DFT results

| formula | case | method | remark | work function of the unfunctionalized surface [eV] |
|---|---|---|---|---|
| clean Ni(111) | ordered monolayer of the thiol C11H24S (R-SH → RS* + ½ H2, R = undecyl), molecular coverage 5.5 nm⁻², 2 per periodic cell | optB88-vdW on rev-vdW-DF2 geometries | not checked against measurements; noisy by about 0.05 eV | 5.39 |
| Ta-terminated (0001) face of θ-TaN | ordered monolayer of the carboxylic acid C11H5F17O2 (R-COOH → RCOO* + ½ H2, R = 1H,1H,2H,2H-perfluorodecyl), molecular coverage 3.84 nm⁻², 2 per periodic cell | rev-vdW-DF2 | not checked against measurements | 5.29 |
| bare Ta(110) | ordered monolayer of the phosphonic acid C11H23O3P (R-PO(OH)2 → RPO3H* + ½ H2, R = undec-10-enyl), 4.35 molecules per nm², 1 per cell | optB88-vdW on rev-vdW-DF2 geometries | not checked against measurements; noisy by about 0.05 eV | 4.99 |
| clean Pd(111) | ordered monolayer of the carboxylic acid C5H10O2 (R-COOH → RCOO* + ½ H2, R = butyl), molecular coverage 3.81 nm⁻², 1 per periodic cell | optB88-vdW on rev-vdW-DF2 geometries | not checked against measurements; r2SCAN+rVV10's magnetism here may be an artefact; noisy by about 0.05 eV | 5.59 |
| clean Al(111) | ordered monolayer of the phosphonic acid C18H39O3P (R-PO(OH)2 → RPO3H* + ½ H2, R = octadecyl), molecular coverage 4.15 nm⁻², 2 per periodic cell | r2SCAN+rVV10 on rev-vdW-DF2 geometries | not checked against measurements | 4.15 |
| bare Nb(110) | ordered monolayer of the carboxylic acid C13H26O2 (R-COOH → RCOO* + ½ H2, R = dodecyl), 4.34 molecules per nm², 1 per cell | BEEF-vdW on rev-vdW-DF2 geometries | not checked against measurements | 4.68 |
| clean Cu(110) | ordered monolayer of the phosphonic acid C18H39O3P (R-PO(OH)2 → RPO3H* + ½ H2, R = octadecyl), molecular coverage 3.72 nm⁻², 1 per periodic cell | BEEF-vdW on rev-vdW-DF2 geometries | not checked against measurements | 4.65 |
| bare ZrN(100) | ordered monolayer of the thiol C4H10S (R-SH → RS* + ½ H2, R = butyl), 4.77 molecules per nm², 1 per cell | optB88-vdW on rev-vdW-DF2 geometries | not checked against measurements; noisy by about 0.05 eV | 2.71 |
| clean Ir(111) | ordered monolayer of the thiol C2H6S (R-SH → RS* + ½ H2, R = ethyl), molecular coverage 4.49 nm⁻², 2 per periodic cell | rev-vdW-DF2 | not checked against measurements | 5.79 |
| bare Ag(111) | ordered monolayer of the carboxylic acid C11H5F17O2 (R-COOH → RCOO* + ½ H2, R = 1H,1H,2H,2H-perfluorodecyl), 2.32 molecules per nm², 1 per cell | optB88-vdW on rev-vdW-DF2 geometries | not checked against measurements; noisy by about 0.05 eV | 4.80 |
| bare Mo(110) | ordered monolayer of the sulfonic acid C6H6O3S (R-SO3H → RSO3* + ½ H2, R = phenyl), 4.77 molecules per nm², 2 per cell | optB88-vdW on rev-vdW-DF2 geometries | not checked against measurements; noisy by about 0.05 eV | 4.85 |
| bare Co(0001) | ordered monolayer of the alcohol C18H38O (R-OH → RO* + ½ H2, R = octadecyl), 5.44 molecules per nm², 2 per cell | optB88-vdW on rev-vdW-DF2 geometries | not checked against measurements; noisy by about 0.05 eV | 5.24 |
| bare (110)-oriented RuO2 surface | ordered monolayer of the amine C6H7N (R-NH2 → RNH2*, R = phenyl), molecular coverage 3.4 nm⁻², 2 per periodic cell | BEEF-vdW on rev-vdW-DF2 geometries | not checked against measurements; r2SCAN+rVV10's magnetism here may be an artefact | 5.79 |
| clean Ti(0001) | ordered monolayer of the carboxylic acid C5H10O2 (R-COOH → RCOO* + ½ H2, R = butyl), molecular coverage 4.49 nm⁻², 1 per periodic cell | BEEF-vdW on rev-vdW-DF2 geometries | not checked against measurements; r2SCAN+rVV10's magnetism here may be an artefact | 4.53 |
| clean Pt(111) | ordered monolayer of the alkyne C20H38 (R-C≡CH → RCC* + ½ H2, R = octadecyl), molecular coverage 3.75 nm⁻², 1 per periodic cell | optB88-vdW on rev-vdW-DF2 geometries | not checked against measurements; noisy by about 0.05 eV | 6.00 |
| clean Rh(111) | ordered monolayer of the amine C6H7N (R-NH2 → RNH2*, R = phenyl), molecular coverage 4.6 nm⁻², 2 per periodic cell | r2SCAN+rVV10 on rev-vdW-DF2 geometries | not checked against measurements | 5.25 |
| bare W(110) | ordered monolayer of the carboxylic acid C12H22O2 (R-COOH → RCOO* + ½ H2, R = undec-10-enyl), 3.54 molecules per nm², 1 per cell | optB88-vdW on rev-vdW-DF2 geometries | not checked against measurements; noisy by about 0.05 eV | 5.06 |
| bare (110)-oriented RuAl surface | ordered monolayer of the phosphonic acid C12H24F3O3P (R-PO(OH)2 → RPO3H* + ½ H2, R = 12,12,12-trifluorododecyl), molecular coverage 3.99 nm⁻², 1 per periodic cell | optB88-vdW on rev-vdW-DF2 geometries | not checked against measurements; r2SCAN+rVV10's magnetism here may be an artefact; noisy by about 0.05 eV | 4.92 |
| clean β-Mo2N(001) | ordered monolayer of the thiol C18H38S (R-SH → RS* + ½ H2, R = octadecyl), molecular coverage 3.69 nm⁻², 2 per periodic cell | optB88-vdW on rev-vdW-DF2 geometries | not checked against measurements; r2SCAN+rVV10's magnetism here may be an artefact; noisy by about 0.05 eV | 4.15 |
| bare WC(0001), ending in W | ordered monolayer of the carboxylic acid C13H26O2 (R-COOH → RCOO* + ½ H2, R = dodecyl), 5.47 molecules per nm², 2 per cell | rev-vdW-DF2 | not checked against measurements | 5.15 |
| bare tetragonal W2N(001), of the β-Mo2N type | ordered monolayer of the phosphonic acid C8H19O3P (R-PO(OH)2 → RPO3H* + ½ H2, R = octyl), 3.64 molecules per nm², 2 per cell | rev-vdW-DF2 | not checked against measurements | 4.23 |